First-principles data

Calculations on a neutral silicon vacancy defect (Va_{Si}) (next to 5 Si, 3 Ti and 2 V) in TiV2Si6 [C222] (36-atom cell, from the pure elements) with r²SCAN yield a formation energy of 2.58 eV.

Calculations on CaZnIn(10-10) [P-62m] (6.3 Å film) with vdW-DF2 (remark: doubtful) yield a density of states within about 0.2 eV of the Fermi level of 0.892 states/eV per atom.

With r²SCAN, we obtain for Pb3S2Se(100) [P21/m] (14.6 Å film) an ionization energy of 4.83 eV.

With PET-MAD-S 1.6 (machine-learned potential), we obtain for Cd2Ir2AlSn3 [Cm] a volume of 19.8 Å³/atom.

Calculations on the (110) surface of TiW2 [I4/mmm] (11.1 Å film) with EAM (force field) yield a surface energy of 2.08 J/m2.

Calculations on a zinc dopant on a niobium site (Zn_{Nb}) (site 3 of 3) in BaNb7O9 [P4/mmm] (1 in 14) with MACE-MPA-0 (machine-learned potential) yield a substitution energy of 2.39 eV.

With HSEsol, we obtain for a two-dimensional (2D) nanosheet of MgPSe3 [R-3] (3 layers) an ionization energy of 6.62 eV.

Calculations on CdGaAsS(11-20) [R3m] (4.0 Å film) with DFT-LDA yield an ionization energy of 5.88 eV.

With GGA-PBEsol, we obtain for Ti2MoAl(110) [P4/mmm] (11.4 Å film) a work function of 4.57 eV.

With rev-vdW-DF2, we obtain for a tellurium dopant on a niobium site (Te_{Nb}) in 2H-NbSe2 (1 in 8) (remark: doubtful: it includes the strain energy of another functional's geometry) a substitution energy of 3.99 eV.

With r²SCAN, we obtain for Al2PAs [I-42d] an elastic Debye temperature of 472.7 K.

Calculations on PdZnF6(11-20) [R-3] (10.0 Å film) with r²SCAN yield a mean distance to the nearest neighbour of 1.912 Å, a distance between the film's outermost nuclei of 9.623 Å and a shortest distance between two atoms of 1.870 Å.